First-principles data

crystal; system; functional; remark; result
amorphous ternary oxide containing indium and gallium in a mole ratio of 1 to 5; "O atom (neighbours Ga at 1.86 Å (which has 4 O), Ga at 1.87 Å (5 O), In at 2.05 Å (5 O); 3.35 Å from the defect) at an O vacancy (charge 0; the missing O was bonded to 1 In and 2 Ga; nearest metals Ga at 1.3 Å, Ga at 1.4 Å, In at 2.6 Å, Ga at 3.3 Å and In at 3.7 Å), 1 eV broadening, energy scale calibrated to ZnO's measured peak"; r²SCAN with a full core hole; "such values missed their lab check; a learned potential made the glass"; "leading-edge position of the O K-edge XAS at σ_abs = 0.25 Mb 532.45 eV; center of gravity of the O K-edge absorption from 528 to 548 eV 538.84 eV; position of the 1st of 2 absorption peaks at the O K edge 534.2 eV; O K-edge XAS peak position (peak 2 of 2) 537.9 eV"
a-InGaZnO₄ (cooling rate 3 K/ps); O atom (neighbours Zn at 2.03 Å (which has 4 O), In at 2.16 Å (5 O), In at 2.17 Å (6 O), In at 2.31 Å (5 O)), defect-free, quenched sample 7, 1 eV broadening, energy scale calibrated to ZnO's measured peak; r²SCAN with half a core hole; "such values missed their lab check; a learned potential made the glass"; "leading-edge position of the O K-edge XAS at σ_abs = 0.25 Mb 531.71 eV; center of gravity of the O K-edge absorption from 528 to 548 eV 538.27 eV; energy of the sole O K-edge XANES peak 534.5 eV"
amorphous In-Ga oxide (In:Ga = 1:2); "O atom (of a hydroxyl; neighbours Ga at 1.97 Å (which has 5 O), Ga at 1.99 Å (6 O); H at 0.970 Å; 0.97 Å from the defect) at interstitial H (charge +1; as a hydroxyl; nearest metals Ga at 2.5 Å, Ga at 2.5 Å, Ga at 2.7 Å, Ga at 3.3 Å and Ga at 3.5 Å), 1 eV broadening, energy scale calibrated to ZnO's measured peak"; r²SCAN with a full core hole; "such values missed their lab check; a learned potential made the glass"; "leading-edge position of the O K-edge XAS at σ_abs = 0.25 Mb 534.18 eV; center of gravity of the O K-edge absorption from 528 to 548 eV 539.62 eV; position of the 1st of 2 absorption peaks at the O K edge 536.2 eV; O K-edge XAS peak position (peak 2 of 2) 541.0 eV"
amorphous ternary oxide containing gallium and zinc in a mole ratio of 1 to 1; "O atom (of a hydroxyl; neighbours Ga at 1.89 Å (which has 4 O), Ga at 2.15 Å (5 O); H at 0.999 Å; 1.0 Å from the defect) at interstitial H (charge +1; as a hydroxyl; nearest metals Ga at 2.4 Å, Zn at 2.6 Å, Zn at 2.6 Å, Ga at 2.6 Å and Zn at 2.7 Å), 1 eV broadening, energy scale calibrated to ZnO's measured peak"; LAK with a full core hole on r²SCAN geometries; "such values missed their lab check; a learned potential made the glass"; "leading-edge position of the O K-edge XAS at σ_abs = 0.25 Mb 533.25 eV; center of gravity of the O K-edge absorption from 528 to 548 eV 539.60 eV; position of the 1st of 3 absorption peaks at the O K edge 536.2 eV; O K-edge XAS peak position (peak 2 of 3) 540.1 eV; E_peak (O K-edge absorption, peak 3 of 3) 546.4 eV"
amorphous In-Zn oxide (In:Zn = 1:1); "O atom (of a hydroxyl; neighbours In at 2.08 Å (which has 5 O), In at 2.32 Å (6 O), In at 2.39 Å (6 O); H at 1.013 Å; 1.01 Å from the defect) at interstitial H (charge +1; as a hydroxyl; nearest metals Zn at 2.5 Å, In at 2.6 Å, In at 2.6 Å, In at 2.7 Å and In at 3.1 Å), 1 eV broadening, energy scale calibrated to ZnO's measured peak"; LAK with a full core hole on r²SCAN geometries; "such values missed their lab check; a learned potential made the glass; includes a lasting rearrangement of the glass"; "leading-edge position of the O K-edge XAS at σ_abs = 0.25 Mb 532.51 eV; center of gravity of the O K-edge absorption from 528 to 548 eV 539.65 eV; position of the 1st of 3 absorption peaks at the O K edge 535.6 eV; O K-edge XAS peak position (peak 2 of 3) 540.0 eV; E_peak (O K-edge absorption, peak 3 of 3) 541.7 eV"
a-In–Ga–Zn–O with cation ratio In:Ga:Zn = 1:1:4; O atom (neighbours Ga at 1.88 Å (which has 4 O), Zn at 2.00 Å (4 O), In at 2.21 Å (6 O), Zn at 2.35 Å (4 O)), defect-free, quenched sample 6, 1 eV broadening, energy scale calibrated to ZnO's measured peak; r²SCAN with a full core hole; "such values missed their lab check; a learned potential made the glass"; "leading-edge position of the O K-edge XAS at σ_abs = 0.25 Mb 532.17 eV; center of gravity of the O K-edge absorption from 528 to 548 eV 538.50 eV; position of the 1st of 3 absorption peaks at the O K edge 533.9 eV; O K-edge XAS peak position (peak 2 of 3) 538.3 eV; E_peak (O K-edge absorption, peak 3 of 3) 544.6 eV"
a-In–Ga–Zn–O with cation ratio In:Ga:Zn = 2:1:2; mean spectrum of 8 random O atoms, defect-free, quenched sample 5, 1 eV broadening, energy scale calibrated to ZnO's measured peak; LAK with a full core hole on r²SCAN geometries; "such values missed their lab check; a learned potential made the glass"; "leading-edge position of the O K-edge XAS at σ_abs = 0.25 Mb 531.77 eV; center of gravity of the O K-edge absorption from 528 to 548 eV 538.44 eV; energy of the sole O K-edge XANES peak 534.0 eV"
amorphous In-Ga-Zn oxide (In:Ga:Zn = 2:1:3); O atom (neighbours Ga at 1.82 Å (which has 4 O), Zn at 1.95 Å (5 O), Zn at 2.06 Å (4 O), In at 2.14 Å (6 O)), defect-free, quenched sample 5, 1 eV broadening, energy scale calibrated to ZnO's measured peak; LAK with a full core hole on r²SCAN geometries; "such values missed their lab check; a learned potential made the glass"; "leading-edge position of the O K-edge XAS at σ_abs = 0.25 Mb 532.74 eV; center of gravity of the O K-edge absorption from 528 to 548 eV 539.03 eV; position of the 1st of 3 absorption peaks at the O K edge 534.8 eV; O K-edge XAS peak position (peak 2 of 3) 538.3 eV; E_peak (O K-edge absorption, peak 3 of 3) 542.2 eV"
amorphous In-Zn oxide (In:Zn = 1:2); "O atom (of a hydroxyl; neighbours Zn at 1.95 Å (which has 4 O), Zn at 1.97 Å (4 O), Zn at 2.03 Å (4 O); H at 1.028 Å; 1.03 Å from the defect) at interstitial H (charge +1; as a hydroxyl; nearest metals Zn at 2.3 Å, Zn at 2.4 Å, Zn at 2.6 Å, Zn at 2.6 Å and Zn at 2.6 Å), 1 eV broadening, energy scale calibrated to ZnO's measured peak"; LAK with a full core hole on r²SCAN geometries; "such values missed their lab check; a learned potential made the glass"; "leading-edge position of the O K-edge XAS at σ_abs = 0.25 Mb 533.67 eV; center of gravity of the O K-edge absorption from 528 to 548 eV 539.70 eV; position of the 1st of 2 absorption peaks at the O K edge 537.0 eV; O K-edge XAS peak position (peak 2 of 2) 539.7 eV"
a-In–Ga–Zn–O with cation ratio In:Ga:Zn = 2:3:1; O atom (neighbours Ga at 1.84 Å (which has 4 O), Ga at 2.06 Å (5 O), In at 2.08 Å (4 O)), defect-free, quenched sample 7, 1 eV broadening, energy scale calibrated to ZnO's measured peak; LAK with a full core hole on r²SCAN geometries; "such values missed their lab check; a learned potential made the glass"; "leading-edge position of the O K-edge XAS at σ_abs = 0.25 Mb 531.81 eV; center of gravity of the O K-edge absorption from 528 to 548 eV 538.69 eV; position of the 1st of 3 absorption peaks at the O K edge 533.6 eV; O K-edge XAS peak position (peak 2 of 3) 537.1 eV; E_peak (O K-edge absorption, peak 3 of 3) 546.5 eV"
amorphous ternary oxide containing indium and gallium in a mole ratio of 2 to 1; "O atom (of a hydroxyl; neighbours In at 2.09 Å (which has 7 O), In at 2.19 Å (6 O), In at 2.36 Å (6 O); H at 1.006 Å; 1.01 Å from the defect) at interstitial H (charge +1; as a hydroxyl; nearest metals In at 2.3 Å, In at 2.5 Å, In at 2.8 Å, In at 2.8 Å and In at 2.8 Å), 1 eV broadening, energy scale calibrated to ZnO's measured peak"; r²SCAN with half a core hole; "such values missed their lab check; a learned potential made the glass"; "leading-edge position of the O K-edge XAS at σ_abs = 0.25 Mb 533.11 eV; center of gravity of the O K-edge absorption from 528 to 548 eV 540.36 eV; position of the 1st of 2 absorption peaks at the O K edge 534.5 eV; O K-edge XAS peak position (peak 2 of 2) 541.1 eV"
amorphous In-Ga-Zn oxide (In:Ga:Zn = 4:2:3); O atom (neighbours In at 2.09 Å (which has 5 O), In at 2.21 Å (6 O), In at 2.27 Å (6 O), In at 2.28 Å (6 O)), defect-free, quenched sample 5, 1 eV broadening, energy scale calibrated to ZnO's measured peak; LAK with a full core hole on r²SCAN geometries; "such values missed their lab check; a learned potential made the glass"; "leading-edge position of the O K-edge XAS at σ_abs = 0.25 Mb 531.29 eV; center of gravity of the O K-edge absorption from 528 to 548 eV 538.42 eV; position of the 1st of 4 absorption peaks at the O K edge 533.1 eV; O K-edge XAS peak position (peak 2 of 4) 537.8 eV; E_peak (O K-edge absorption, peak 3 of 4) 540.1 eV; position of the 4th of 4 absorption peaks at the O K edge 544.8 eV"